Computed values

Q: What does PBEsol give for Nb5CN4 (R-3m) (at 6 GPa)?
A: The V/N is 10 Å3/atom.

Task: estimate the PET-MAD-S 1.6 (machine-learned potential) result for BaPb4Se5 (Immm, no. 71).
Answer: V/N 31 Å3/atom

Q: What does HSE06 give for ordered CdS0.8Se0.2 (I4/m, no. 87) (uniaxially strained by +1% along [001])?
A: The E_onset (α = 10 μm⁻¹) is 3.165 eV, the reflectance at 589 nm is 24.84 %, the RI at 589 nm is 2.987, the extinction coefficient κ (λ = 589 nm) is 0.004, the RI at 193 nm is 1.658 and the extinction coefficient κ (λ = 193 nm) is 1.991.

Q: What does PBEsol+DMFT give for CaCu2O3 (Cmmm, no. 65)?
A: The largest lasting magnetic moment of any d shell in the paramagnetic regime is 0.788 μB and the largest instantaneous d-shell magnetic moment is 0.917 μB.